cubic Y<sub>2</sub>O<sub>3</sub> (No. 206), vacancy-calcium pair (V<sub>O</sub>–Ca<sub>Y</sub>), charge 0, spin 1/2, on the Y site with 6 O at a mean 2.28 Å, about C1 symmetry, nucleus: Ca with 5 O at 2.27 to 2.36 Å, part of the defect, 4.22 Å from the atom with the most spin; r2SCAN on HSE06 geometries (remark: the isotropic part lacks core polarization); a<sub>iso</sub> for calcium-43 -20.9 MHz; anisotropic ⁴³Ca hyperfine constant b (A∥ = a + 2b) -2.55 MHz
β-Ga<sub>2</sub>O<sub>3</sub>, silicon-calcium pair (Si<sub>Ga</sub>–Ca<sub>Ga</sub>), charge +1, spin 1/2, on the Ga site with 4 O at a mean 1.84 Å and the Ga site with 6 O at a mean 2.00 Å, about C1 symmetry, nucleus: Ca with 6 O at 2.18 to 2.32 Å, part of the defect, 2.32 Å from the atom with the most spin; DD-PBE0 on HSE06 geometries (remark: the isotropic part lacks core polarization); a<sub>iso</sub> for calcium-43 2.44 MHz; anisotropic ⁴³Ca hyperfine constant b (A∥ = a + 2b) -0.28 MHz
corundum (Al<sub>2</sub>O<sub>3</sub>), vacancy-calcium pair (V<sub>O</sub>–Ca<sub>Al</sub>), charge +2, spin 1/2, about C1 symmetry, nucleus: Ca with 8 O at 2.10 to 2.79 Å, part of the defect, 2.78 Å from the atom with the most spin; PBEsol on HSE06 geometries (remark: the isotropic part lacks core polarization); a<sub>iso</sub> for calcium-43 1.64 MHz; anisotropic ⁴³Ca hyperfine constant b (A∥ = a + 2b) -0.15 MHz
rutile SnO<sub>2</sub>, calcium dopant on a tin site, charge 0, spin 1, about C2v symmetry, nucleus: Ca with 6 O at 2.17 to 2.38 Å, part of the defect, 2.38 Å from the atom with the most spin; r2SCAN on HSE06 geometries (remark: the isotropic part lacks core polarization); a<sub>iso</sub> for calcium-43 2.59 MHz; anisotropic ⁴³Ca hyperfine constant b (A∥ = a + 2b) 0.05 MHz
wurtzite GaN (No. 186), tin-calcium pair (Sn<sub>Ga</sub>–Ca<sub>Ga</sub>), charge +1, spin 1/2, about C1 symmetry, nucleus: Ca with 5 N at 2.19 to 2.96 Å, part of the defect, 2.24 Å from the atom with the most spin; r2SCAN on HSE06 geometries (remark: the isotropic part lacks core polarization); a<sub>iso</sub> for calcium-43 -4.47 MHz; anisotropic ⁴³Ca hyperfine constant b (A∥ = a + 2b) -6.84 MHz